Simulation summary

formula; symmetry; system; functional; volume [Å³ per atom]
SiGe; P-6m2, #187; +2% [11-20] uniaxial strain; GFN1-xTB (tight binding); 23.4